{"compound": "tetragonal lithium aluminium oxide (LiAlO2)", "space_group": "P4_12_12, No. 92", "system": "(001) slab, 9.4 Å thick film", "method": "GGA-PBE", "theoretical minimum direct band gap [eV]": 3.815}
{"compound": "monoclinic Zn2HgSeTe2", "space_group": "Cm, No. 8", "system": "ε_biaxial = +4.5%, strain plane (10-10) in the ordered-cell basis", "method": "GGA-PBEsol", "lattice parameter a [angstrom]": 7.183, "lattice parameter b [angstrom]": 4.501, "lattice constant c [angstrom]": 10.98}
{"compound": "TaWMo2Se8", "space_group": "Pmm2", "system": "neutral Mo vacancy (site 1 of 2), 24-atom cell", "method": "PBE+D3(BJ)", "average outward movement of the atoms coordinating the defect site [angstrom]": 0.021, "maximum host-atom displacement [angstrom]": 0.087}
{"compound": "trigonal Sn2GeSe6", "space_group": "P-31m, No. 162", "system": "freestanding sheet, thickness 1 layer", "method": "PBEsol+D3", "me* [m0]": 0.31}
{"compound": "zinc monoselenide (ZnSe)", "system": "(110) slab, thickness ≈ 8 Å, O substituted for the outermost Se", "method": "GGA-PBEsol", "valence band maximum below the vacuum level [eV]": 5.47}
{"compound": "trigonal TaSiC2", "space_group": "P3m1, No. 156", "system": "neutral C vacancy (V_C) (site 4 of 6), 36-atom supercell, elemental reference states", "method": "MACE-MPA-0 (machine-learned potential)", "formation energy E_f [eV]": 2.64}
{"compound": "HfZrO4", "space_group": "Pmmn", "method": "GGA-PBE", "theoretical minimum direct band gap [eV]": 4.291}
{"compound": "InAl5TeSe3S2", "system": "freestanding sheet", "method": "GGA-PBE", "remark": "doubtful", "CBM depth below vacuum [eV]": 3.73}
{"compound": "In2Al3P5", "space_group": "Imm2", "system": "(100) surface, 4.0 Å film", "method": "GGA-PBE", "CBM depth below vacuum [eV]": 3.63}
{"compound": "trigonal Zn4MgCdSe6", "space_group": "P3m1, No. 156", "method": "r2SCAN+D4", "average volume per atom [Å^3/atom]": 24.0}
{"compound": "orthorhombic TaAlLi4O6 (010) surface", "space_group": "Amm2, No. 38", "system": "5.2 Å thick film", "method": "vdW-DF-C09", "remark": "doubtful: it includes the strain energy of another functional's geometry", "surface energy γ [J m⁻²]": 0.79}
{"compound": "VCl3", "space_group": "R-3", "system": "sheet, 1 layer", "method": "LDA", "magnetization M [Bohr magnetons per atom]": 0.50}
{"compound": "tetragonal ZrHfSr2O6 (100) surface", "space_group": "I4/m, No. 87", "system": "11.6 Å thick film", "method": "SevenNet-l3i5 (machine-learned potential)", "surface energy γ [J m⁻²]": 1.08}
{"compound": "GeSiN2O", "space_group": "P21", "system": "(100) surface, 4.8 Å film", "method": "PBE+D3(BJ)", "CBM depth below vacuum [eV]": 4.22}
{"compound": "monoclinic Nb3Zr2HfN6", "space_group": "Pm, No. 6", "system": "neutral H interstitial defect (H_i), supercell of 24 atoms", "method": "GGA-PBEsol", "D(E) averaged from about 0.4 eV below to about 0.4 eV above EF [states/eV per atom]": 0.288}
{"compound": "monoclinic CaAsP2", "space_group": "C2/m, No. 12", "method": "GGA-PBEsol", "D(E) averaged from about 0.4 eV below to about 0.4 eV above EF [states/eV per atom]": 0.113, "mixing energy relative to CaAs3 and CaP3 in the C2/m structure [meV per atom]": 38.41}
{"compound": "In2SeS", "space_group": "P3m1", "system": "neutral In vacancy (site 3 of 4), 32-atom cell, from the pure elements", "method": "LDA", "remark": "doubtful: it includes the strain energy of another functional's geometry", "formation energy E_f [eV]": 2.81}
{"compound": "tetragonal Sn2Pb3Ca2Sb", "space_group": "P-4m2, No. 115", "method": "PET-OMat-S (machine-learned potential)", "average volume per atom [Å^3/atom]": 29.2}
{"compound": "monoclinic MoZrTe4", "space_group": "P2_1/m, No. 11", "system": "neutral Zr vacancy (V_Zr), 24-atom supercell, elemental reference states", "method": "rVV10", "formation energy E_f [eV]": 3.79}
{"compound": "rhombohedral Al4P2AsSb (11-20) surface", "space_group": "R3m, No. 160", "system": "10.1 Å thick film", "method": "r²SCAN", "surface energy γ [J m⁻²]": 0.75}
{"compound": "In3P2As", "space_group": "P3m1", "method": "LDA", "remark": "doubtful: it includes the strain energy of another functional's geometry", "ΔHf [eV atom⁻¹]": -0.21}
{"compound": "hexagonal dipalladium silicide (Pd2Si)", "space_group": "P-62m, No. 189", "system": "(10-10) slab, 22.6 Å thick film", "method": "GGA-PBE", "D(E) averaged from about 0.2 eV below to about 0.2 eV above EF [states/eV per atom]": 0.225}
{"compound": "monoclinic AlGaN2", "space_group": "Pm, No. 6", "system": "substitutional O on the N site (O_N) (site 6 of 6), substitution level 1/12", "method": "MACE-MPA-0 (machine-learned potential)", "energy of substitution [eV]": -2.43}
{"compound": "trigonal Bi2LaLi3", "space_group": "P-3m1, No. 164", "method": "GGA-PBEsol", "remark": "doubtful: the gap is so narrow that the bands may be crossed or inverted", "theoretical electronic band gap [eV]": 0.08}